beta-silicon nitride, Pd substituting for Si (Pd_{Si}), total magnetization (μB): 3 for q = -1, 2 for q = -2 by HISS (remark: the spin is unsure; such values missed their lab check) -> relaxation energy (charge -1, from the geometry of charge -2) 0.74 eV, Huang Rhys factor (charge -1, from the geometry of charge -2) 18, effective phonon energy (charge -1, along the -1/-2 configuration coordinate) 33 meV, relaxation energy (charge -2, from the geometry of charge -1) 0.73 eV, Huang Rhys factor (charge -2, from the geometry of charge -1) 18, effective phonon energy (charge -2, along the -1/-2 configuration coordinate) 33 meV
m-hafnium oxide, F–H defect pair (F_{O}–H_{i}), at the O site with 3 Hf neighbors (average distance 2.08 Å), spin moment 1 μB in the -1 charge state and 0 μB in the -2 charge state, with the -2 charge state in a metastable structure by HISS (remark: one charge is never the lowest (negative U); from an extrapolated curve; such values missed their lab check) -> relaxation energy (charge -2, from the geometry of charge -1) 0.76 eV, Huang Rhys factor (charge -2, from the geometry of charge -1) 20
monoclinic IGZO (InGaZnO4) (P2/m, #10), Se substituting for O (Se_{O}), ordered-cation cell, O site, neighbours 1 Ga + 3 In, d_avg = 2.15 Å, M = 0 μB (q = +6), M = 1 μB (q = +5), metastable at q = +6 by HISS (remark: it has rearranged away from the named sites; the same atoms are lower as another defect; one charge is never the lowest (negative U); an unsure charge correction; such values missed their lab check) -> relaxation energy (charge +6, from the geometry of charge +5) 3.08 eV
α-quartz silica (P3_221, #154), Fe interstitial (Fe_{i}), N↑ − N↓ equivalent to 3 μB at q = +1 and 4 μB at q = 0, higher-lying local minimum at q = +1 by r2SCAN (remark: the spin is unsure; such values missed their lab check) -> relaxation energy (charge +1, from the geometry of charge 0) 3.18 eV